- hexagonal La₂O₃ (space group P3̄m1), Co_La defect, charge +3, spin 5/2, about Cs symmetry, nucleus: La with 6 O at 2.33 to 2.63 Å, 3.56 Å from the atom with the most spin: HSE06 (remark: hardly checked against measurements for such a metal; a lower, rearranged state exists; the isotropic part lacks core polarization) smallest-magnitude principal value of the ¹³⁹La hyperfine tensor 1.11 MHz, principal ¹³⁹La hyperfine coupling of second-largest magnitude 1.20 MHz, largest-magnitude principal value of the HFC tensor A(¹³⁹La) 5.33 MHz
- alpha-Al₂O₃ (space group R3̄c), La_Al–C_O center, charge -1, spin 1/2, about C1 symmetry, nucleus: La with 7 O at 2.15 to 3.03 Å and 1 C at 2.32 Å, part of the defect, 2.32 Å from the atom with the most spin: HSE06 (remark: the isotropic part lacks core polarization) smallest-magnitude principal value of the ¹³⁹La hyperfine tensor 490 MHz, principal ¹³⁹La hyperfine coupling of second-largest magnitude 494 MHz, largest-magnitude principal value of the HFC tensor A(¹³⁹La) 671 MHz
- ordered Hf₀.₅Zr₀.₅O₂ (space group Pc), W_Hf–La_Zr center, polar orthorhombic phase, Hf and Zr in alternate (001) planes, charge 0, spin 1/2, about C1 symmetry, nucleus: La with 8 O at 2.29 to 2.89 Å, part of the defect, 3.74 Å from the atom with the most spin: HSE06 (remark: hardly checked against measurements for such a metal; the isotropic part lacks core polarization) smallest-magnitude principal value of the ¹³⁹La hyperfine tensor 0.38 MHz, principal ¹³⁹La hyperfine coupling of second-largest magnitude -0.73 MHz, largest-magnitude principal value of the HFC tensor A(¹³⁹La) -1.42 MHz